DFT results

| formula | case | functional | remark | log10 θ_mol,eq (fractional, non-reactive) at 400 °C |
|---|---|---|---|---|
| a-Si₃N₄ with an areal density of 4.3 per nm² for NH₂ and 4.3 per nm² for NH | MoO2Cl2 adsorbed on a full inhibitor layer of 1,2-ethanedithiol (bound by ethanedithiol + NH2* → C2H5S2* + NH3; 3.4 per nm²), less one molecule per cell,, surface cell area 1.16 nm², p = 10 Pa | transition-state theory on ωB97M-V//r2SCAN+rVV10 | not checked against measurements; one patch of a glass that a learned potential made; the reference layer relaxed to a lower form; the slab has a lower form; with estimated vibrations | -7.6 |